compound; space group; case; theory; remark; result
Ga-Zn-O in the amorphous phase (Ga:Zn at. ratio 5:1); -; "Zn atom (bonded to 4 O; 3.36 Å from the defect) at interstitial H (charge +1; as a hydroxyl; nearest metals Ga at 2.4 Å, Ga at 2.4 Å, Ga at 2.8 Å, Ga at 3.0 Å and Ga at 3.1 Å)"; r²SCAN; "such values missed their lab check; a learned potential made the glass"; "quadrupole coupling C_Q of ⁶⁷Zn -16.5 MHz; field-gradient asymmetry η 0.74"
InAl3P4; P-43m; Mo on In's site, an ordered alloy; DD-RSH-CAM; -; "zero phonon line (hole capture at charge 0) 1.41 eV; relaxation energy (hole capture at charge 0) 0.25 eV; mean phonon energy (hole capture at charge 0) 40 meV; lower bound on the Huang Rhys factor (hole capture at charge 0) 6.2; classical barrier to nonradiative capture (hole capture at charge 0) 1.36 eV; emission peak if radiative (hole capture at charge 0) 1.16 eV"
the aqueous oxidation of the Si-Si bond of SiH(NH2)2-SiH3 (a cluster model of silicon-rich nitride) by HO2⁻; -; 3 further explicit waters, etchant at 1 mol/L, multistep oxidation; LC-ωPBE-D3(BJ)/SMD//B3LYP-D4; this method missed its lab check; "Gibbs energy of the reactant complex relative to the separated reactants (25 °C) 17.4 kJ/mol; Gibbs energy of the first transition state relative to the separated reactants (Si-O forms, 25 °C) 31.6 kJ/mol; Gibbs energy of the intermediate relative to the separated reactants (adduct, 25 °C) 10.9 kJ/mol; Gibbs energy of the second transition state relative to the separated reactants (Si-O forms, Si-Si breaks and O-O breaks, 25 °C) 55.9 kJ/mol; Gibbs energy of the product complex relative to the separated reactants (25 °C) -542.1 kJ/mol"
the gas-phase protolysis GeH2(OH)2 + H2O → GeH(OH)3 + H2; -; -; CCSD(T)//ωB97X-D3(BJ); "the same calculation in ωB97M-V missed its lab check on activation energies; its basis overbinds saddles with such heavy atoms, so the barrier is probably too low"; activation enthalpy at 298 K (from separated reactants, singlet path) 156.7 kJ/mol
gaseous SiMe3(CH2tBu); -; name: trimethyl(neopentyl)silane; binary-encounter-Bethe (BEB) theory on G0W0 levels//ωB97X-D3(BJ); not checked against measurements; electron energy at the peak of the ionization cross section 70 eV
Ga–P bond oxidation in Ga(OH)2(H2O)-PH2 (GaP cluster model) by aqueous H2O2; -; microsolvated by 4 additional H2O, c(etchant) = 1 mol/L, oxidation in multiple steps; r²SCAN-D4/SMD//B3LYP-D4; "this method missed its lab check; the metal has fewer neighbors than in many solids, so may react far more easily than its film; the metal may hold too few waters; ωB97M-V's barriers on metals are below measured ones"; "Gibbs energy barrier at 25 °C (largest rise from the reactants or any minimum reached first) 59.3 kJ/mol; log10 of the Eyring rate per bond in s⁻¹ (25 °C, 1 mol/L of etchant) 2.4"
trinickel aluminide; Pm-3m, no. 221; random vacancies on the Al sublattice, defect concentration 48% on the Al sublattice, 12.0 per 100 sites overall, FM starting configuration; GGA-PBEsol; "the lattice partly rebuilt itself on relaxing; a cell changed shape, which a film might not allow"; "root-mean-square displacement of the atoms from their lattice sites 1.15 Å; largest principal strain against the perfect crystal at equal volume (in any cell, uncertain by up to 2 points) 17.5 %"
In-Zn-O in the amorphous phase (In:Zn at. ratio 1:1); -; "Zn atom (bonded to 4 O; 3.70 Å from the defect) at interstitial H (charge +1; as a hydroxyl; nearest metals Zn at 2.3 Å, Zn at 2.3 Å, Zn at 2.6 Å, In at 2.6 Å and In at 2.8 Å)"; HSE06 on r²SCAN geometries; "such values missed their lab check; a learned potential made the glass"; quadrupole coupling C_Q of ⁶⁷Zn 19.8 MHz
clean (10-10) surface of GaN; -; "surface Ga atom (bonded to 3 N, and to N of the adsorbate; level with the adsorbate-free surface's top heavy atom; Ga-N 1.86 to 2.00 Å, Ga-adsorbate N 2.15 Å) beside the adsorbed product of the step NH3 → NH2* + H* (NH3 dissociates at a bond to H), adsorption density 1.01 nm⁻²"; r²SCAN ΔSCF on r²SCAN+rVV10 geometries; "its lab check passed, but had no case like this; its calibration, in a metal, may not carry over; the product may have lower forms"; core-level Ga 2p3/2 binding energy (from the vacuum level of the adsorbate-free surface, calibrated to one measured line) 1121.88 eV
ZrN; Fm-3m; Hf on Zr's site, rich limits set by the pure elements or spontaneous vacancies, ignoring other compounds; RPBE on r²SCAN geometries; not checked against measurements; "solution energy (Zr-rich, Hf from bulk Hf) -0.33 eV; solution energy (N-rich, Hf from bulk Hf) -2.30 eV"
dimethylamine (DMA) on clean Re(0001); -; adsorbed without dissociation, 0.95/nm²; vdW-DF2; -; shortest bond from adsorbate N to surface Re 2.45 Å
α-alumina; -; Hf_Al-N_O associate, charge +1, spin 1/2, about C1 symmetry, nucleus: O with 4 Al at 1.85 to 2.02 Å, 2.62 Å from the atom with the most spin; r²SCAN on HSE06 geometries; -; "quadrupole coupling eQVzz/h of ¹⁷O 2.18 MHz; net spin on the atom (in its Voronoi cell) 0.049 electrons"
a-SiOₓ (x = 1.5, Si44O66 model); -; reaction Si-Si + H2 → Si-H + H-Si of one molecule with one Si-Si bond, lowest value found among bonds of this type; r²SCAN on r²SCAN+rVV10 geometries; "the same calculation in r2SCAN+rVV10 missed its lab check on reaction energies; the glass is a bond-switching model"; reaction energy (from the free gas and the empty glass, negative if favourable) -0.71 eV
gaseous Zn(OAc)2; -; name: bis(acetato)zinc; binary-encounter-Bethe (BEB) theory on G0W0 levels//ωB97X-D3(BJ); not checked against measurements; electron energy at the peak of the ionization cross section 96 eV
dissociation of adsorbed SiH2Cl2 into adsorbed SiHCl2 and H on the Br-covered, Si-terminated NbSi2(10-12) surface (6.5 Br nm⁻²); -; in-plane cell area 1.53 nm²; rev-vdW-DF2; "this method missed its lab check on clean surfaces' barriers; the surface itself rearranges; the layer rearranges into a higher form than its reference, and a lower one may exist"; "reverse activation barrier from the separately adsorbed products 0.69 eV; energy of the transition state relative to the gas-phase reactant 0.74 eV"
sinoite (disilicon dinitride oxide); -; Al_Si-Al_Si associate, charge 0, C1 symmetry, local vibrational mode: the highest of 2, mainly a stretch of N-Al, in a phonon gap; r²SCAN; "its lab check passed, but had no case like this; a nearby empty level may soften the modes too much"; isotope shift of the harmonic wavenumber (¹⁵N in place of ¹⁴N at an N 1.85 Å from the defect's Al) -18.0 cm-1